Ge-substituted wurtzite Al0.67Sc0.33N (cation-site fraction 18.8%) with compensating cation vacancies (cation-site fraction 6.25%), 0 GPa, Al20Sc16Ge9N48 quasirandom supercell, single configuration by r2SCAN meta-GGA (remark: the same calculation in r2SCAN+rVV10 missed its lab check) => squared thickness-mode coupling factor k_t² 18.8 %
gas-phase reaction BiH2(hmds) → BiH + SiMe3(NHSiMe3), hmds: bis(trimethylsilyl)amido by PBE0-D3(BJ) (remark: not checked against measurements; spin-orbit coupling is treated only roughly) => reaction enthalpy ΔH_r at T = 298 K -10.1 kJ mol⁻¹, entropy of reaction, ΔS_rxn (T = 298 K, P = 1 bar) 157 J/(mol K)
bare m-HfO2(-111) surface, Cl atom (bonded to O of the surface) of reacted Cl2 (split into Cl (on O) and Cl (on Hf)), surface concentration Γ = 0.76 nm⁻² by PBEsol ΔSCF on r²SCAN+rVV10 geometries (remark: its lab check passed, but had no case like this; other products may be lower; less sure, as electrons probably drifted into a level that the hole pulls down) => Cl 2p3/2 XPS peak position on a binding-energy scale zeroed at the adsorbate-free surface's vacuum level and calibrated with one measured line 205.87 eV
amorphous In-Ga-Zn oxide (In:Ga:Zn = 2:1:2), In atom (neighbours O at 2.05, 2.13, 2.20 and 2.23 Å; nearest metal Zn at 2.82 Å; 2.13 Å from the defect) with the most spin in its sphere at an O vacancy holding one H (charge 0; as H on metal; the missing O was bonded to 2 In and 1 Zn; nearest metals Zn at 1.8 Å, In at 2.1 Å, In at 2.4 Å, Zn at 2.9 Å and Ga at 3.6 Å) by HSE06 on r²SCAN geometries (remark: a learned potential made the glass; this form is never the stable one in HSE06) => s-orbital spin population in the atom's PAW sphere 0.116 electrons, n_p↑ − n_p↓ within the atomic PAW sphere 0.086 electrons, d-orbital spin population in the atom's PAW sphere 0.011 electrons
hcp Cd (space group P63/mmc, #194), r2SCAN lattice parameters and atomic positions by HSE06 + Boltzmann transport with a constant mean free path (remark: not checked against measurements) => transverse orbital magnetoresistance Δρ/ρ at Bλ = 100 T nm (averaged over three axes) 1.9 %, transverse orbital magnetoresistance Δρ/ρ at Bλ = 1000 T nm (averaged over three axes) 35 %, relative resistivity change from orbital motion in a longitudinal magnetic field, averaged over three axes at Bℓ = 100 T nm 0.49 %, relative resistivity change from orbital motion in a longitudinal magnetic field, averaged over three axes at Bℓ = 1000 T nm 11 %
low-density amorphous structure of InGaZnO4 at 5.53 grams per cubic centimetre, Zn atom (neighbours O at 1.94, 1.99, 2.02 and 2.05 Å; nearest metal Ga at 3.07 Å; 3.26 Å from the defect) at an O vacancy (charge +1; the missing O was bonded to 2 In and 1 Ga; nearest metals In at 2.0 Å, Ga at 2.0 Å, In at 2.7 Å, Ga at 2.9 Å and Zn at 3.3 Å) by r2SCAN meta-GGA (remark: not checked against measurements; a learned potential made the glass; the isotropic part lacks core polarization; this form is never the stable one in HSE06) => isotropic ⁶⁷Zn hyperfine coupling constant -6.4 MHz, ⁶⁷Zn hyperfine tensor eigenvalue closest to zero -6.0 MHz, intermediate-magnitude ⁶⁷Zn A-tensor principal component -6.5 MHz, ⁶⁷Zn HFC tensor principal value of greatest magnitude -6.8 MHz
clean Ru(0001) surface, reaction Ru(dmbd)(CO)3 → Ru(dmbd)(CO)2* + CO* (Ru(dmbd)(CO)3 = tricarbonyl(2,3-dimethylbutadiene)ruthenium) at a full inhibitor layer of bis(dimethylamino)dimethylsilane (bound by SiMe2(NMe2)2 → SiC6H17N2* + ½ H2; 1.9 per nm²), less one molecule per cell,, surface cell area 1.57 nm², p = 10 Pa by transition-state theory on r²SCAN+rVV10 (remark: not checked against measurements; the product can fall back, so it assumes a further step that takes 1 s; with estimated vibrations) => base-10 logarithm of the per-site net rate in s⁻¹ at 150 °C, assuming no competing reactions 0.0, base-10 logarithm of the per-site net rate in s⁻¹ at 250 °C, assuming no competing reactions 0.0, base-10 logarithm of the per-site net rate in s⁻¹ at 350 °C, assuming no competing reactions 0.0
gas-phase reaction CoF2 → CoF + F by a collision-limit estimate on CCSD(T)//PBE0-D3(BJ) with Lindemann falloff (remark: not checked against measurements; the program warned about an electronic state; a large T1 diagnostic) => log k upper limit (base 10, k in s⁻¹) at 300 °C and 100 Pa N2 -37.0
lead-doped Hf0.5Zr0.5O2, antipolar orthorhombic phase (Pbca), 3.12% of cation sites doped, 1.56% of oxygen sites vacant as compensation, 0 GPa, Zr16Hf15PbO63 quasirandom supercell, single configuration by HSE06 on r²SCAN+rVV10 geometries (remark: not checked against measurements) => total energy difference with respect to the polar Pca2_1 polymorph -6.9 meV per formula unit
the reaction Al(CH3CH(CH2)CH3)(dmap)* → Al(dmap)* + CH3CH(CH2)CH3* on Al/Ni-terminated NiAl(110), dmap: 1-dimethylamino-2-propoxide by RPBE//rev-vdW-DF2 (remark: this method puts whole depositions too far uphill) => reaction energy relative to isolated adsorbed species, without coadsorbate interactions 0.59 eV
amorphous oxide with a metal composition of In:Ga:Zn = 10:1:1, O atom (bonded to 4 In; 3.95 Å from the defect) at interstitial H (charge +1; as a hydroxyl; nearest metals Zn at 2.4 Å, In at 2.6 Å, Ga at 2.6 Å, In at 2.7 Å and In at 2.8 Å) by r2SCAN meta-GGA (remark: such values missed their lab check; a learned potential made the glass) => ¹⁷O quadrupolar coupling constant C_Q 2.82 MHz, EFG asymmetry parameter η 0.68
OH-functionalized amorphous SiO2 at 4.1 OH/nm², etch step (*O)2Si(OH)2 + H2O(g) → (*O)Si(OH)3 + *OH (H2O breaking the Si-O back bond, with a neighbouring group of the surface as the proton's relay; once the site has reacted with 1 H2O), scission of the 1.63 Å bond at the Si with starting Si-O bonds of 1.61, 1.63, 1.63 and 1.63 Å, in-plane cell area 1.45 nm² by HSE06-D3(BJ)//r²SCAN+rVV10 with a CCSD(T) cluster correction (remark: r2SCAN+rVV10 missed its lab check on barriers; one patch of a glass that a learned potential made; one site of one small amorphous model; the surface is metastable, as it has a lower form) => E_a (from the adsorbed state) 2.11 eV, saddle-point energy relative to the separated-reactant asymptote 1.44 eV, energy barrier for the reverse reaction 1.65 eV